r2SCAN+SOC run on ScTi3Ag4 (space group I4mm) finished: electronic density of states near the Fermi level (within about 0.2 eV) = 0.663 states/eV per atom
TASK run on SrCaN4 (space group C2), +1% uniaxial strain along [010] finished: electronic density of states near the Fermi level (within about 0.2 eV) = 0.437 states/eV per atom
LDA run on lithium persulfide (LiS) (space group P-6m2) finished: electronic density of states near the Fermi level (within about 0.2 eV) = 0.235 states/eV per atom, average band velocity magnitude at EF = 3.653 10⁵ m/s
PBEsol+SOC run on Mn3Pb (space group Fm-3m) (remark: not the ground state) finished: electronic density of states near the Fermi level (within about 0.2 eV) = 1.372 states/eV per atom, largest atomic spin magnetic moment = 3.549 μB, magnitude of the largest atomic orbital magnetic moment = 0.024 μB
optB88-vdW run on HfTiAl2 (space group P4/mmm) finished: electronic density of states near the Fermi level (within about 0.2 eV) = 0.823 states/eV per atom, average band velocity magnitude at EF = 4.051 10⁵ m/s
WC run on BaRh3Ge2 (space group P6/mmm) (remark: doubtful: the k-mesh, or the interpolation on it, may be too coarse) finished: electronic density of states near the Fermi level (within about 0.2 eV) = 0.279 states/eV per atom
PBEsol run on Mn2Fe2Ni (space group I4mm), [001] axis strained uniaxially by -0.5% (remark: doubtful) finished: electronic density of states near the Fermi level (within about 0.2 eV) = 1.048 states/eV per atom, spin polarization P close to the Fermi level = 24.70 %, largest atomic spin magnetic moment = 2.302 μB, energy relative to the unstrained structure = 0.179 meV/atom, uniaxial normal stress (compression negative) = -1.128 GPa
LDA run on L12 TiAl3 (space group Pm-3m) finished: electronic density of states near the Fermi level (within about 0.2 eV) = 0.605 states/eV per atom, average band velocity magnitude at EF = 5.023 10⁵ m/s
r2SCAN+SOC run on Lu3Sb2S (space group P-3m1) finished: electronic density of states near the Fermi level (within about 0.2 eV) = 0.247 states/eV per atom
PBEsol run on Zr2As (space group I4/mmm), [001] axis strained uniaxially by +1% finished: electronic density of states near the Fermi level (within about 0.2 eV) = 0.595 states/eV per atom, energy relative to the unstrained structure = 1.384 meV/atom, uniaxial normal stress (compression negative) = 2.140 GPa
r2SCAN run on TaRuPtCu (space group Pmmm) finished: electronic density of states near the Fermi level (within about 0.2 eV) = 0.183 states/eV per atom, average band velocity magnitude at EF = 5.170 10⁵ m/s, Drude ħω_p (rms average over x, y and z) = 3.397 eV, bulk resistivity × MFP, directional mean = 29.49 10⁻¹⁶ Ω m²
LDA run on tricopper germanide (Cu3Ge) (space group Pm-3m) finished: electronic density of states near the Fermi level (within about 0.2 eV) = 0.306 states/eV per atom, average band velocity magnitude at EF = 9.953 10⁵ m/s, GH = 52.30 GPa, VRH-averaged elastic modulus E = 141.7 GPa, elastic constant C11 = 216.3 GPa, elastic constant C12 = 135.6 GPa